We ran PET-OMat-S (machine-learned potential) on V₂CoAl (Immm) (remark: without LO-TO splitting) and found that its maximum zone-center phonon frequency (no LO-TO splitting) is 371 1/cm.

When Cr₂PdTe₆ (P3̄1m) (at 4 GPa) is calculated with GGA-PBEsol, the net spin moment is 0.54 μB/atom.

When ordered ZrS₀.₅Se₁.₅ (Cm) is calculated with LDA, the computed band gap E_g is 0.00 eV.

When Nb6NiAu (Pm-3) is calculated with SevenNet-l3i5 (machine-learned potential), the volume per atom is 17.4 Å^3/atom.